First-principles data

Formula  Symmetry  Case  Method  Computed Eg [eV]
YScIn4N6  C2/m, monoclinic  -  MN15-L  0.83
In2PSb  Cm, monoclinic  (010) surface plane, t_film = 10.9 Å  HSE  1.39
Ca3Sn  P6_3/m, hexagonal  (10-10) surface plane, t_film = 12.4 Å  HSE  0.00
V5Au  Cmmm  (100) surface, 6.5 Å film  HSE  0.00
Mg4Rh5Ge  P4/mmm, tetragonal  -  HSE  0.00
KV2Br5Cl  Cm, monoclinic  -  LDA  0.00
FeNi2  Cmcm, orthorhombic  -  HSE  0.00
Y2IrSi2  C2/m  (010) surface, 6.3 Å film  HSE  0.00
TaNi4Al5  P4/mmm, tetragonal  -  HSE  0.00
SrYSe2F  P4/nmm  (100) surface, 8.1 Å film  optB88-vdW  0.94
Cr4Ru  -  (100)-oriented film, around 10 Å thick, {210} surface in the parent cubic setting, substitutional Ta on the outermost Cr sites  GGA-PBEsol  0.00
Ga4Al2PSb3As2  P1  -  HSE12s  0.86
Ni2AuAl5  P2, monoclinic  -  LDA  0.00
epsilon-trinickel nitride  -  -  optB88-vdW  0.00
La3Ga2Ge4  C2/m, monoclinic  (010) surface plane, t_film = 8.5 Å  HISS  0.00
GaO (gallium(II) oxide)  Immm, orthorhombic  (100) surface plane, t_film = 9.8 Å  r2SCAN+rVV10  1.30
Co2GaAl  Fm-3m, cubic  (110) surface plane, t_film = 10.0 Å  HSE  0.00
CaH4O2BrCl  Cm, monoclinic  -  WC  5.02
ZnHfN2  I-42d, tetragonal  -  r²SCAN  2.55
Mg4Zr4Pd7Pt  Cm, monoclinic  -  r²SCAN  0.00
LaPdAuIn  R3m, rhombohedral  (11-20) surface plane, t_film = 7.1 Å  HSE  0.00
MgAgZn2  I-4m2, tetragonal  (100) surface plane, t_film = 8.2 Å  r2SCAN+D3(BJ)  0.00
FePd2Ni6  C2/m, monoclinic  (100) surface plane, t_film = 10.2 Å  HSE  0.00
IrSiTe  P2_1/c, monoclinic  (010) surface plane, t_film = 9.4 Å  HSE  0.44
NbMo4  I4/m, tetragonal  (110) surface plane, t_film = 15.0 Å  HISS  0.00
LiMgLa2Au4Zn4  C2/m, monoclinic  -  HSE  0.00
MgCd2S2Te  P3m1, trigonal  (11-20) surface plane, t_film = 10.6 Å  HISS+SOC  2.30
Sr3SeTeS  C2/m, monoclinic  -  HSE  2.74
Y3GeC  Pm-3m, cubic  -  mBEEF  0.00
K2PdH3Cl  Amm2, orthorhombic  -  HSE  3.60
BaPdNiGa  R3m, rhombohedral  (11-20) surface plane, t_film = 8.6 Å  HSE  0.00
NbSe2Cl2  P-1, triclinic  -  HSE06+D3  1.98